We ran hybrid DFT (HSE06) on the (Sc(Ga) + As(N)) complex in wurtzite GaN [P63mc] (charge +2, spin 1, about Cs symmetry, nucleus: Ga with 3 N at 1.89 to 1.91 Å and 1 As at 2.39 Å, 2.39 Å from the atom with the most spin) (remark: the isotropic part lacks core polarization) and found that its A_iso(⁶⁹Ga) is -71.8 MHz and its anisotropic part (A∥ − a_iso)/2 of the ⁶⁹Ga hyperfine interaction is 13.2 MHz.
We ran r2SCAN on HSE06 geometries on a Na(Ga) center in zinc-blende AsGa (charge -1, spin 1/2, about C3v symmetry, nucleus: Ga with 4 As at 2.44 to 2.46 Å, 2.44 Å from the atom with the most spin, mean of 3 alike) (remark: the isotropic part lacks core polarization; in a test radical the isotropic part was over 25% off the all-electron value) and found that its A_iso(⁶⁹Ga) is -36.7 MHz and its anisotropic part (A∥ − a_iso)/2 of the ⁶⁹Ga hyperfine interaction is -2.36 MHz.
When a Rh(Ga) center in β-Ga2O3 [C2/m] (charge +1, spin 1/2, on the Ga site with 6 O at a mean 2.00 Å, about Cs symmetry, nucleus: Ga with 6 O at 1.92 to 2.10 Å, 3.08 Å from the atom with the most spin, mean of 2 alike) is calculated with PBEsol on HSE06 geometries (remark: the isotropic part lacks core polarization), the A_iso(⁶⁹Ga) is -11.2 MHz and the anisotropic part (A∥ − a_iso)/2 of the ⁶⁹Ga hyperfine interaction is 0.40 MHz.
We ran hybrid DFT (HSE06) on a Cu(Ga) center in zinc-blende GaP [F-43m] (charge -1, spin 1/2, about C1 symmetry, nucleus: Ga with 4 P at 2.34 to 2.37 Å, 3.87 Å from the atom with the most spin) (remark: the isotropic part lacks core polarization) and found that its A_iso(⁶⁹Ga) is -31.9 MHz and its anisotropic part (A∥ − a_iso)/2 of the ⁶⁹Ga hyperfine interaction is -0.62 MHz.
When the (Ga(Hf) + Ga(Hf)) complex in ordered Hf0.5Zr0.5O2 [Pc] (polar orthorhombic phase, Hf and Zr in alternate (001) planes, charge -1, spin 1/2, about C1 symmetry, nucleus: Ga with 4 O at 1.90 to 1.97 Å, part of the defect, 2.7 Å from the atom with the most spin) is calculated with r2SCAN on HSE06 geometries (remark: this charge is never the stable one; the isotropic part lacks core polarization; in a test radical the isotropic part was over 25% off the all-electron value), the A_iso(⁶⁹Ga) is -19.7 MHz and the anisotropic part (A∥ − a_iso)/2 of the ⁶⁹Ga hyperfine interaction is 0.38 MHz.